| compound | symmetry | case | theory | remark | result |
|---|---|---|---|---|---|
| CoCl₂(10-14) slab | - | reaction Co* + 2 Cl* + 2 H(Me2amd)(g) → Co vacancy + Co(Me2amd)2(g) + 2 HCl(g) (Me2amd = N,N'-dimethylacetamidinate) at a top Co atom (originally bonded to 5 Cl), 1.49 nm² cell | r2SCAN+rVV10 | this method missed its lab check on which materials etch; another spin state is close in energy | ΔE_overall per atom removed 3.46 eV |
| amorphous In-Ga-Zn oxide (In:Ga:Zn = 2:1:3) | - | O atom (bonded to 1 In, 1 Ga and 2 Zn; 3.34 Å from the defect) at an O vacancy holding two H (charge +2; as one H on metal and a hydroxyl; the missing O was bonded to 1 In and 3 Zn; nearest metals Zn at 1.7 Å, Zn at 2.2 Å, Zn at 2.2 Å, In at 2.5 Å and Zn at 3.0 Å) | HSE06 on r2SCAN geometries | such values missed their lab check; a learned potential made the glass | ¹⁷O quadrupole coupling constant (C_Q) 4.29 MHz |
| amorphous InGaZnO₄ bearing 6.9 OH groups per square nanometer | - | O atom (bonded to H and C; accepting an H bond from O, donating an H bond to O) of intact adsorbed HCOOH, coverage 0.86 per nm² | r2SCAN ΔSCF on r2SCAN+rVV10 geometries | its lab check passed, but had no case like this; one small patch, and a learned potential made the glass; the surface is metastable, as it has a lower form | O 1s XPS binding energy referred to the vacuum level of the surface before adsorption and calibrated to a single measured peak 538.25 eV; O 1s binding energy shift relative to the substrate peak 3.70 eV; initial-state term of ΔE_B(O 1s) relative to the substrate line 2.07 eV; O 1s XPS shift due to final-state effects, measured from the substrate's own peak 1.63 eV |
| dissociation of adsorbed MoO(acac) into adsorbed MoO and adsorbed acetylacetonate on the (111) surface of Mo | - | acac: acetylacetonate | harmonic transition-state theory on rev-vdW-DF2 | this method missed its lab check on barriers; only an estimate, as no saddle converged | log₁₀ of the forward rate constant k_f (s⁻¹) at 200 °C 2.2; log₁₀ of the forward rate constant k_f (s⁻¹) at 300 °C 4.2; log₁₀ of the forward rate constant k_f (s⁻¹) at 400 °C 5.6; log10 of the site-normalized backward rate constant in s⁻¹ at unit coverages, 300 °C 3.4 |
| a-Si₃N₄ surface bearing 4.3 NH₂ groups and 4.3 NH groups per nm² | - | (cyclopentadienyl)tris(dimethylamido)hafnium adsorbed on a full inhibitor layer of 2,2,6,6-tetramethyl-3,5-heptanedione (enol) (bound by Hthd + NH2* → C11H19O2* + NH3; 1.7 per nm²), less one molecule per cell,, 1.16 nm² cell | r2SCAN+rVV10 | not checked against measurements; one patch of a glass that a learned potential made; the reference layer relaxed to a lower form; the slab has a lower form | ΔE_ads for the molecularly adsorbed state (negative = stable) -0.94 eV |
| a free-standing (011) film of 5 cation layers cut from polar orthorhombic (Pca21) ZrO2 | - | polar axis c, bare | r2SCAN+rVV10 | not checked against measurements; it may have no barrier to the lower form; only metastable | E_vac(P+ face) − E_vac(P− face) -1.31 eV |
| the aqueous conversion of [Al(C6H6O7)(H2O)3]⁺ (octahedral, singlet, ligand bound by 1 alcohol OH and 2 carboxyl O, protonated at carboxyl O and coordinated alcohol O) to [Al(C6H7O7)(OH)(H2O)4]⁺ (octahedral, singlet, ligand bound by 1 carboxyl O, protonated at alcohol O and carboxyl O ×2) | - | balanced by liquid water; ligand, in any protonation state: citrate | r2SCAN-D4/SMD//B3LYP-D4 with no outer waters | not checked against measurements | ΔG° at 25 °C 40.0 kJ/mol |
| amorphous HfO₂ bearing 6.7 OH groups per square nanometer | - | O atom (bonded to Mo) of intact adsorbed MoOCl4, coverage 0.84 per nm² | r2SCAN on r2SCAN+rVV10 geometries | one small patch, and a learned potential made the glass; at best metastable, as a reacted form is lower; a bond of the surface opens; less sure, as electrons probably drifted into a level that the hole pulls down | atoms-in-molecules (AIM) charge on O with the core vacancy present and its charge counted -0.52 e; gain in QTAIM electron population of the adsorbate due to the core hole (exaggerates the charge transfer) 0.29 |
| aluminum (Al) | - | V(Al)–Zr(Al) center, in the lowest form on its migration path | r²SCAN | the same calculation in PBEsol missed its lab check | trace of the relaxation volume tensor 5.1 Å^3 |
| dissociative electron capture by gaseous SiHF₃ to give SiHF₂ + F⁻ | - | - | r2SCAN-D4//ωB97X-D3(BJ) | not checked against measurements | thermodynamic threshold (T = 0 K) 3.54 eV |
| wurtzite-type GaN with boron substituted on 16.7% of the cation sites | - | (0001) film at +2% biaxial strain, one quasi-random Ga40B8N48 cell, uniform polarization reversal through the layered hexagonal structure | r2SCAN+rVV10 | - | c-axis spontaneous polarization, half the polarization change on switching 137.9 μC cm⁻²; average relative displacement of anions and cations on polarization reversal 1.203 angstrom; effective charge of an anion over its travel -3.02 e |
| ScF₃(100) at its fivefold site | - | reaction Sc* + 3 F* + pyridine(g) → Sc vacancy + ScF3(py)(g) (py = pyridine) at a top Sc atom (originally bonded to 5 F), 1.62 nm² cell | r2SCAN+rVV10 | not checked against measurements; the vacancy's form may be peculiar to r2SCAN+rVV10 | ΔE_overall per atom removed 3.80 eV |
| intermediate formed when WO₂Cl₂ undergoes gas-phase ligand exchange with BH₃ to yield WH(O)₂Cl and BH₂Cl | - | singlet, whose only reacting bonds are the old W-Cl and the new W-H, off the path | PBE0-D3(BJ)//ωB97X-D3(BJ) | not checked against measurements | relative enthalpy at 298 K (vs. separated reactants) -102.2 kJ/mol |
| breakup of the free negative ion MoF₄Cl⁻ into MoF₃Cl⁻ and F fragments | - | - | ωB97M-V//ωB97X-D3(BJ) | not checked against measurements | D(0 K) 4.97 eV |
| initially clean Si(100)-p(2×2) with buckled dimers after adsorption of 3.4 Cl atoms per nm² | - | reaction 1/2 Cl2(g) → Cl(surface), 1.18 nm² cell | rev-vdW-DF2//r2SCAN+rVV10 | r2SCAN+rVV10 missed its lab check on metals | mean reaction energy between zero coverage and this coverage -2.60 eV; average ΔE of reaction over the coverage range from 1.7 per nm² to the present coverage -2.59 eV |
| amorphous 1:3:6 indium-gallium-zinc oxide | - | Ga atom (bonded to 4 O; 3.94 Å from the defect) at an O vacancy holding two H (charge 0; as two H on metals; the missing O was bonded to 1 Ga and 3 Zn; nearest metals Ga at 1.9 Å, Zn at 2.0 Å, Zn at 2.0 Å, Zn at 2.3 Å and Ga at 3.4 Å) | r²SCAN | such values missed their lab check; a learned potential made the glass | C_Q (e²qQ/h) of ⁷¹Ga 17.5 MHz; asymmetry parameter of the nuclear quadrupole interaction 0.70 |
| Si–N bond-breaking reaction between H₃PO₄ and Si(NH₂)F₂-NH₂ (silicon nitride in the cluster approximation) under aqueous conditions | - | 3 further explicit waters, etchant at 1 mol/L, an alternative to the lowest path found, associative path | LC-ωPBE-D3(BJ)/SMD//B3LYP-D4 | this method missed its lab check; ωB97M-V's Si-N barriers are far below those from measured etch rates | free energy of activation ΔG_act (25 °C, max. rise from reactants or any prior minimum) 61.3 kJ/mol |
| SrTiO₃ (perovskite, 4 f.u.) with Er-for-Ti substitution (×2) and O vacancy (×1) | - | lowest arrangement found, stress-free, space group Pm, pseudocubic axes a ≤ b ≤ c | GGA-PBEsol | the same calculation in r2SCAN+rVV10 missed its lab check; omits the quantum motion that keeps real SrTiO3 non-polar | a-axis soft-mode frequency 142 cm⁻¹; soft-mode frequency ω_s in the b direction 193 cm⁻¹; soft-mode frequency (E ∥ c) 131 cm⁻¹; fraction of the a-axis ionic permittivity due to the soft mode 0.11; soft-mode fraction of the ionic dielectric tensor component ε_ion,bb 0.13; relative contribution of the soft mode to the lattice dielectric constant along c 0.15 |
| Sn vacancy in freestanding monolayer 1T-SnS₂ | - | - | r2SCAN+rVV10 + spin-orbit coupling | the same atoms are lower as another defect; one charge is never the lowest in HSE06 (negative U); such values missed their lab check | double donor level (+1/+2) above E_v 0.15 eV; double donor level (+1/+2) below E_c 1.81 eV; ε(+2/+1) − E_vac -6.96 eV; donor level (0/+1) above E_v 0.35 eV; donor level (0/+1) below E_c 1.60 eV; ε(+1/0) − E_vac -6.76 eV |
| Si-substituted InP (F-43m, 3.12% Si occupancy on the In site, 6.1×10²⁰ cm⁻³) | - | periodic array of neutral dopants, at the undoped r2SCAN+rVV10 lattice, no spin-orbit coupling | HSE06 on r2SCAN geometries | not checked against measurements | ε_F − ε_c for rigid undoped-host bands at matched electron concentration 0.979 eV; DOS(E_F) of the pristine host under equivalent rigid-band electron doping 3.7e+21 per eV per cm³ |
| Pca2₁ HfO₂ with Y on 6.25% and Nb on 6.25% of the cation sites | - | stress-free, one quasi-random Hf28Y2Nb2O64 cell, uniform polarization reversal through the tetragonal structure | r2SCAN+rVV10 | not checked against measurements | switching barrier E_b 66.7 meV per formula unit; energy of the switched state referenced to the as-built state, dopants staying on the same sites -3.1 meV per formula unit; c-axis spontaneous polarization, half the polarization change on switching 53.8 μC cm⁻² |
| gas-phase formation of SiF₃OCH₃ and HF from SiF₄ and CH₃OH by protonolysis | - | - | ωB97X-D3(BJ) | - | newly formed Si–O bond distance in product 1 1.60 angstrom; Mayer bond order between the newly bonded Si and O atoms in the first product 1.29; Hirshfeld charge of Si in the first product 0.64 e; newly formed H–F bond distance in product 2 0.93 angstrom; Mayer's bond order for the new hydrogen-fluorine bond in the second-listed product 0.97 |
| dissociative electron capture by gaseous SiFCl₂I to give SiCl₂I⁻ and atomic fluorine | - | - | r2SCAN-D4//ωB97X-D3(BJ) | not checked against measurements | thermodynamic threshold (T = 0 K) 3.42 eV |
| clean GaP(110) | - | reaction Mg(C5H5)2(g) → MgC5H5* + C5H5* (dissociative adsorption; MgC5H5 goes to the P atom and C5H5 to the Ga atom) at two bonded surface atoms (bare Ga and bare P), 1.25 nm² cell | HSE06-D3(BJ)//r2SCAN+rVV10 | r2SCAN+rVV10 missed its lab check on barriers; the saddle covers only part of the step | E_a (relative to the adsorbed state) 1.30 eV; transition state energy with respect to the isolated reactants -0.21 eV; E_a,rev 0.82 eV; energetic span δE, max(E_j − E_i) with state j after state i 1.30 eV |
| amorphous indium zinc oxide with an atomic In:Zn ratio of 1:1 | - | O atom (bonded to 3 In and 1 Zn; 2.85 Å from the defect) at an O vacancy (charge 0; the missing O was bonded to 1 In and 3 Zn; nearest metals In at 1.5 Å, Zn at 1.7 Å, Zn at 2.4 Å, Zn at 2.4 Å and In at 3.4 Å) | LAK on r2SCAN geometries | such values missed their lab check; a learned potential made the glass | ¹⁷O quadrupole coupling constant (C_Q) 1.78 MHz |
| B2 RhGa | Pm-3m | r2SCAN structure | PBEsol + Boltzmann transport with a constant mean free path | the same calculation in r2SCAN missed its lab check; the mean Hall coefficient's sign depends on the scattering that is assumed | ordinary Hall coefficient R_0 in the weak-field limit at 295 K (negative for electron-like carriers) -2.14 ×10⁻¹⁰ m³/C |
| NH₂/NH₃-terminated AlN(0001), with NH₂ on 3/4 and NH₃ on 1/4 of the topmost Al atoms | - | (dimethylamino)trimethylsilane adsorbed, 1.00 nm² cell | transition-state theory on HSE06-D3(BJ)//r2SCAN+rVV10 | not checked against measurements; the polar slab has an unscreened field | Arrhenius activation energy of molecular desorption at 250 °C 0.53 eV; log10(k_des/s⁻¹) for molecular desorption at 150 °C 11.1; log10(k_des/s⁻¹) for molecular desorption at 250 °C 12.3; log10(k_des/s⁻¹) for molecular desorption at 350 °C 13.1 |
| Si₂H₆ adsorbed on the (010) surface of ScSi with mixed Sc/Si termination (lattice parameters c < a < b) | - | - | r2SCAN+rVV10//rev-vdW-DF2 | the same calculation in rev-vdW-DF2 missed its lab check | E_ads (negative if bound) -1.93 eV; formation energy (reference species: SiH₄(g), H₂(g)) -1.80 eV |
| gallium nitride (GaN) | - | V(N)–V(Ga) center, charge +1, spin 1/2, about C1 symmetry, nucleus: N with 4 Ga at 1.95 Å, 2.98 Å from the atom with the most spin | r2SCAN on HSE06 geometries | - | ¹⁴N nuclear quadrupole coupling constant -0.12 MHz; net spin within the atom's Voronoi cell 0.041 electrons |
| polar orthorhombic (Pca21) ZrO2 with Ti on 6.25% of the cation sites | - | (001) film at +1% biaxial strain, one quasi-random Zr30Ti2O64 cell, uniform polarization reversal with the polar and spacer layers swapping roles | HSE06 on r2SCAN+rVV10 geometries | - | calculated energy band gap (at the transition state) 4.89 eV |
| pair of neutral Be and Mo atoms in vacuum | - | lowest electronic state found, relative to the separate atoms | scalar-relativistic Hartree-Fock | not checked against measurements | potential energy of interaction with the atoms 0.35 Å apart 1026.1 eV; potential energy of interaction with the atoms 0.4 Å apart 725.5 eV; potential energy of interaction with the atoms 0.45 Å apart 524.9 eV; potential energy of interaction with the atoms 0.5 Å apart 388.8 eV; potential energy of interaction with the atoms 0.6 Å apart 226.9 eV; potential energy of interaction with the atoms 0.7 Å apart 139.7 eV |
| amorphous In-Zn oxide (In:Zn = 1:3) | - | O atom (bonded to 4 Zn; 2.91 Å from the defect) at interstitial H (charge -1; as a hydroxyl; nearest metals Zn at 2.2 Å, Zn at 2.3 Å, Zn at 2.4 Å, Zn at 2.6 Å and In at 2.8 Å) | r²SCAN | such values missed their lab check; a learned potential made the glass; it may ionize in a larger cell; metals trap two of the electrons, and in HSE06 such forms are almost never as stable as charge +1 | ¹⁷O quadrupole coupling constant (C_Q) -2.54 MHz; asymmetry parameter of the nuclear quadrupole interaction 0.61 |